Crystal & Space group & Case & Functional & Remark & Result \\
\hline
OH substituting for Se in freestanding monolayer 2H-WSe$_2$ & - & - & rev-vdW-DF2 & such values missed their lab check & transition level above valence band (+1/0) 1.01 eV; transition level below conduction band (+1/0) 0.59 eV; transition level relative to the vacuum level (+1/0) -4.30 eV; transition level above valence band (0/-1) 1.55 eV; transition level below conduction band (0/-1) 0.05 eV; transition level relative to the vacuum level (0/-1) -3.76 eV \\
low quartz (silica) & - & Pd substituting for Si (Pd$_\text{Si}$) & DD-RSH-CAM & less sure for a partly filled d or f shell; a charge may not be stable; the host's gap may be too wide & transition level above valence band (-2/-3) 10.10 eV; transition level below conduction band (-2/-3) 0.82 eV; transition level above valence band (-3/-4) 10.13 eV; transition level below conduction band (-3/-4) 0.80 eV \\
gallium nitride & - & Ta at an interstitial site (Ta$_\text{i}$) & hybrid DFT (HSE06) & a lower state may be missing; spin-orbit coupling matters here, and is left out; less sure for a partly filled d or f shell; an unsure finite-size correction; the host's gap may be too narrow; the guest may have taken a host atom's site; this method missed its lab check & transition level above valence band (+5/+3) 0.80 eV; transition level below conduction band (+5/+3) 2.41 eV \\
YAl3N4 & Cm & O on N's site, an ordered alloy, on the 2a site with 2 Al + 2 Y neighbours at a mean 1.99 Å & DD-RSH-CAM & a lower state may be missing; this method missed its lab check & transition level above valence band (+1/-1) 3.92 eV; transition level below conduction band (+1/-1) 0.35 eV \\
monoclinic hafnium oxide & P2$_1$/c & native O interstitial (O$_\text{i}$), overall spin moment 1 μB when the defect charge is +1, 0 μB when it is 0 & DFT (r2SCAN) & this method missed its lab check & transition level above valence band (+1/0) 0.31 eV; transition level below conduction band (+1/0) 4.28 eV \\
HZO & Cmmm & Y substituting for Zr (Y$_\text{Zr}$) & r2SCAN with HSE06 band edges + a polaron self-interaction correction & less sure for a partly filled d or f shell; the host's gap may be too narrow; this method missed its lab check & transition level above valence band (0/-1) 0.55 eV; transition level below conduction band (0/-1) 4.75 eV \\
c-indium oxide & - & complex of C substituting for O and C substituting for O (C$_\text{O}$–C$_\text{O}$), lowest formation energy configuration for each q & DD-r2SCAN & not checked against measurements & transition level above valence band (+4/+2) 1.78 eV; pressure coefficient of the transition level's height above the valence band (+4/+2) -35 meV/GPa; pressure coefficient of the transition level's depth below the conduction band (+4/+2) 71 meV/GPa \\
aluminum nitride & - & B substituting for N (B$_\text{N}$) & G₀W₀@r2SCAN + r2SCAN relaxation energies & the host's gap may be too narrow; not converged with the cell's size; not checked against measurements & transition level above valence band (-1/-2) 4.08 eV \\
C & Fd-3m & Cu on C's site, net spin 2 μB at charge -1 and 1 μB at charge -2 & HISS & this method missed its lab check & transition level above valence band (-1/-2) 4.36 eV; transition level below conduction band (-1/-2) 1.66 eV \\
rhombohedral barium titanate & - & As substituting for Ba (As$_\text{Ba}$) & hybrid DFT (HSE06) & the host's gap is unsure & transition level above valence band (+3/+1) 0.62 eV; transition level below conduction band (+3/+1) 3.67 eV \\
beta-silicon nitride & - & Al substituting for Si (Al$_\text{Si}$), lowest formation energy configuration for each q & hybrid DFT (HSE06) & not checked against measurements & transition level above valence band (0/-1) 0.59 eV; pressure coefficient of the transition level's height above the valence band (0/-1) -2 meV/GPa; pressure coefficient of the transition level's depth below the conduction band (0/-1) 16 meV/GPa \\
alpha-alumina & - & Cu substituting for Al (Cu$_\text{Al}$) & r2SCAN with HSE06 band edges & less sure for a partly filled d or f shell; the host's gap may be too narrow; this method missed its lab check & transition level above valence band (+1/0) 1.04 eV; transition level below conduction band (+1/0) 7.07 eV; transition level above valence band (0/-1) 3.21 eV; transition level below conduction band (0/-1) 4.90 eV; transition level above valence band (-1/-2) 5.16 eV; transition level below conduction band (-1/-2) 2.95 eV \\
nitrogen-on-oxygen substitutional defect in amorphous indium-gallium-zinc oxide (In:Ga:Zn molar ratio of 3:1:2) & - & on the oxygen site formerly bound to zinc at 1.93 and 2.22 Å and to indium at 2.17 and 2.26 Å & DFT (r2SCAN) & a learned potential made the glass; not checked against measurements, and a related check on crystals missed; one site in one model & transition level above valence band (+1/-1) 0.63 eV \\
N on O's site in amorphous Ga-Zn oxide (Ga:Zn = 5:1) & - & at an O site originally bonded to Ga at 1.84 Å, Ga at 1.86 Å, Zn at 2.03 Å & hybrid DFT (HSE06) & a learned potential made the glass; not checked against measurements, and a related check on crystals missed; one site in one model & transition level above valence band (+1/-1) 1.91 eV \\
boron nitride & F-43m & complex of C substituting for B and H at an interstitial site (C$_\text{B}$–H$_\text{i}$), lowest formation energy configuration for each q & hybrid DFT (HSE06) & not checked against measurements & transition level above valence band (0/-2) 5.64 eV; pressure coefficient of the transition level's height above the valence band (0/-2) 18 meV/GPa; pressure coefficient of the transition level's depth below the conduction band (0/-2) -15 meV/GPa \\
phosphorus atom replacing sulfur in a free-standing 2H-WS$_2$ monolayer & - & - & r2SCAN+rVV10 & such values missed their lab check & transition level above valence band (0/-1) 0.56 eV; transition level below conduction band (0/-1) 1.41 eV; transition level relative to the vacuum level (0/-1) -5.39 eV \\
4H-silicon carbide & - & Fe substituting for C (Fe$_\text{C}$), site 2a, first coordination shell 4 × Si, average site–Si distance 1.89 Å & r2SCAN with HSE06 band edges & less sure for a partly filled d or f shell; a charge may not be stable; the host's gap may be too narrow; this method missed its lab check & transition level above valence band (0/-2) 3.06 eV; transition level below conduction band (0/-2) 0.08 eV \\
3R-molybdenum disulfide & R3m & Zn at an interstitial site (Zn$_\text{i}$) & hybrid DFT (HSE06) & a lower state may be missing; a less sure level; this method missed its lab check & transition level above valence band (+2/+1) 0.64 eV; transition level below conduction band (+2/+1) 0.69 eV; transition level above valence band (+1/0) 0.97 eV; transition level below conduction band (+1/0) 0.37 eV \\
zirconia & Pca2$_1$ & C substituting for O (C$_\text{O}$), lattice site of multiplicity 4 and Wyckoff letter a, bonded to 3 Zr and 1 O, bond lengths averaging 2.23 Å & G₀W₀@r2SCAN + r2SCAN relaxation energies & the host's gap may be too narrow; not converged with the cell's size; not checked against measurements & transition level above valence band (+4/+3) 2.45 eV; transition level above valence band (+1/-1) 3.10 eV; transition level above valence band (-1/-2) 3.24 eV \\
tantalum(V) nitride & Cmcm & Ru at an interstitial site (Ru$_\text{i}$) & hybrid DFT (HSE06) & a lower state may be missing; less sure for a partly filled d or f shell; this method missed its lab check & transition level above valence band (+4/+2) 0.51 eV; transition level below conduction band (+4/+2) 1.76 eV; transition level above valence band (+2/+1) 1.30 eV; transition level below conduction band (+2/+1) 0.97 eV; transition level above valence band (+1/0) 2.02 eV; transition level below conduction band (+1/0) 0.25 eV \\
IGZO & P2/m & complex of Al substituting for Zn and an In vacancy (Al$_\text{Zn}$–V$_\text{In}$), cations ordered, energetically most favourable configuration at each charge & hybrid DFT (HSE06) & not checked against measurements & transition level above valence band (-1/-2) 1.29 eV; pressure coefficient of the transition level's height above the valence band (-1/-2) -6 meV/GPa; pressure coefficient of the transition level's depth below the conduction band (-1/-2) 29 meV/GPa \\
Ag substitutional at the Pt site of freestanding single-layer 1T-PtS$_2$ & - & - & r2SCAN+rVV10 with spin–orbit coupling & such values missed their lab check & transition level above valence band (-1/-2) 2.60 eV; transition level below conduction band (-1/-2) -0.58 eV; transition level relative to the vacuum level (-1/-2) -4.00 eV \\
substitutional Si on the Ga site in freestanding GaSe monolayer & - & - & rev-vdW-DF2 & such values missed their lab check & transition level above valence band (+1/-1) 1.68 eV; transition level below conduction band (+1/-1) 0.19 eV; transition level relative to the vacuum level (+1/-1) -4.34 eV \\
yttrium atom replacing molybdenum in a free-standing 2H-MoSe$_2$ monolayer & - & - & dielectric-dependent range-separated hybrid r2SCAN & such values missed their lab check & transition level above valence band (-1/-2) 2.00 eV; transition level below conduction band (-1/-2) 0.44 eV; transition level relative to the vacuum level (-1/-2) -3.99 eV \\